When ordered Zr0.4Ti0.6N [#139] (-0.75% equibiaxial strain in (001)) is calculated with RPBE, the calculated band gap is 0.00 eV.